amorphous mixed oxide of indium, gallium and zinc in the atomic proportions 2:1:2, O atom (bonded to 3 In and 1 Zn at 1.96 to 2.63 Å), defect-free, quenched sample 6; LAK on r2SCAN geometries (remark: such values missed their lab check; a learned potential made the glass); quadrupole coupling C_Q of ¹⁷O 4.61 MHz
amorphous mixed oxide of indium, gallium and zinc in the atomic proportions 2:1:3, O atom (bonded to 1 In and 4 Zn; 3.72 Å from the defect) at an O vacancy (charge +2; the missing O was bonded to 2 In and 2 Zn; nearest metals Zn at 1.8 Å, In at 2.6 Å, Zn at 2.6 Å, In at 2.7 Å and In at 3.4 Å); LAK on r2SCAN geometries (remark: such values missed their lab check; a learned potential made the glass; includes a lasting rearrangement of the glass); quadrupole coupling C_Q of ¹⁷O 0.55 MHz